{"formula": "hydrogen-terminated silicon (110) surface with one H atom on each topmost Si", "case": "methylsilane adsorbed, 1.25 nm² cell", "xc": "r²SCAN+rVV10", "change in the cell's dipole moment on adsorption (positive if its positive end points outward) [e Å]": 0.00, "zero-point correction to the adsorption energy [eV]": 0.02, "harmonic entropy of adsorption (250 °C, 1 bar) [J/(mol K)]": -117}